[DFT (LDA)] InGaSeTe [R3m], isolated sheet, 1 layer: energy of formation = -0.37 eV/atom
[DFT-PBEsol] BaCl2 [P-62m]: energy of formation = -2.63 eV/atom; vs measured: BaCl2 (Pnma): formation enthalpy = -860.1 kJ/mol (298.15 K)
[DFT (r2SCAN)] Zn4TeSe2S [P-42m]: energy of formation = -0.78 eV/atom
[DFT-PBE] TaWCN [Cm]: energy of formation = -0.59 eV/atom
[PW91] Sr3Zn6SbAs5 [P31m]: energy of formation = -0.65 eV/atom
[DFT-PBE] Ti2PtNiSi2 [P21/m] (remark: doubtful: it includes the strain energy of another functional's geometry): energy of formation = -0.91 eV/atom
[PET-OMat-S (machine-learned potential)] In4AlB3Sb4As4 [Imm2]: energy of formation = 0.19 eV/atom
[MACE-MPA-0 (machine-learned potential)] ScInGa3AlN6 [Cm]: energy of formation = -0.70 eV/atom
[SCAN] Zn2Ge2AsP3 [C2] (remark: doubtful: it includes the strain energy of another functional's geometry): energy of formation = -0.24 eV/atom
[DFT-PBEsol] NiPdSi2 [Pmn21]: energy of formation = -0.56 eV/atom
[DFT-PBE] HfZrO4 [Pc]: energy of formation = -3.49 eV/atom
[DFT-PBEsol] GaAlPSb [P2221]: energy of formation = -0.24 eV/atom